DFT results

With r2SCAN, we obtain for Gd₂(CO₃)₃ (space group I2₁3) a magnetic moment on the gadolinium atom of 6.90 μ_B. Calculations on Zr₂CoZn₁₆ (space group R3m) with r2SCAN yield a magnetic moment on the cobalt atom of 1.67 μ_B. With r2SCAN, we obtain for Ce2O2Te (space group I4/mmm) a magnetic moment on the cerium atom of 0.92 μ_B. Calculations on Y₂CoO₅ (space group Pnma) with r2SCAN+U yield a magnetic moment on the cobalt atom of 2.35 μ_B.